Simulation summary

Calculations on BaUO4 (space group Pbcm) (temperature: 600) with r²SCAN+U yield a lattice thermal conductivity in its best direction at 600 K by the Boltzmann equation in r2SCAN+U of 1.85 W/(m K), a mean lattice thermal conductivity with one isotope of each element at 600 K by the Boltzmann equation in r2SCAN+U of 1.58 W/(m K), a share of the heat-carrying phonons' scattering that is by four-phonon collisions at 600 K by the Boltzmann equation in r2SCAN+U of 20.0 %, a free path beyond which half of the heat is carried at 600 K by the Boltzmann equation in r2SCAN+U of 3.0 nm, a lattice thermal conductivity along a at 600 K by the Boltzmann equation in r2SCAN+U of 1.22 W/(m K) and a lattice thermal conductivity along b at 600 K by the Boltzmann equation in r2SCAN+U of 1.67 W/(m K). With DFT (PBEsol), we obtain for Pt4ZnSi3 (space group Pmn21) a formation energy of -0.7 eV per atom. With DFT (r2SCAN), we obtain for Li6SnGe (space group P4/mmm) a volume of 16 Å³ per atom. With r²SCAN+rVV10, we obtain for Tl3AsSe3 (space group #198) a bulk modulus of 25 GPa. Calculations on Ba3CeSe7 (space group #44) with r²SCAN's bands fitted to HSE06's (with spin-orbit coupling) yield a band gap of the bands used, in HSE06 with spin-orbit coupling of 1.58 eV. Calculations on Cu5Te4 (space group #38) with DFT (r2SCAN) yield a volume of 21 Å³ per atom. With hybrid DFT (HSE06), we obtain for MgZnGeO4 (space group #74) a volume of 10 Å³ per atom. With r²SCAN+rVV10, we obtain for SrAl2O4 (space group #5) a static dielectric constant of 10. With r²SCANh, we obtain for Rb2CdSiTe2Se2 (space group #42) a computed band gap of 2.5 eV. Calculations on the (100) surface of Li3TaTe4 (space group #215) with r²SCAN+rVV10 yield an ionization potential of 4.6 eV. With Boltzmann equation in the hybrid HSE06+D3, we obtain for Al2CS (space group P-3m1) (temperature: 300) a mean lattice thermal conductivity at 300 K by the Boltzmann equation in HSE06 of 79.64 W/(m K), a lattice thermal conductivity in its worst direction at 300 K by the Boltzmann equation in HSE06 of 5.80 W/(m K), a ratio of the best direction's lattice thermal conductivity to the worst's at 300 K by the Boltzmann equation in HSE06 of 20.11, a mean width of the phonons, as a share of their frequency, at 300 K by the Boltzmann equation in HSE06 of 0.45 % and a share of the lattice thermal conductivity that is tunnelling between modes at 300 K by the Boltzmann equation in HSE06 of 0.11 %. With hybrid DFT (HSE06), we obtain for RbSr10PbSb9 (space group #45) a computed band gap of 0.6 eV. With DFT (r2SCAN), we obtain for Cs4Cu2Cd5S8 (space group #30) a net magnetic moment of 0.0 μB per atom. With DFT (r2SCAN), we obtain for Ga4BiSb3 (space group #215) a density of 5.98 g/cm³, an energy above competing phases of 4 meV/atom, a cohesive energy of 2.84 eV/atom and a states at Fermi level of 0.00 per eV per atom. Calculations on AlNb3O6 (space group #182) with hybrid DFT (HSE06) yield an electronic permittivity of 8.60, a lowest optical vibration at Γ of 93 cm⁻¹ and a highest vibration at Γ, with the longitudinal shift of 767 cm⁻¹. Calculations on Mn2SbTe (space group #187) with DFT (r2SCAN) (remark: the magnetic order is undecided) yield a net magnetic moment of 0.0 μB per atom.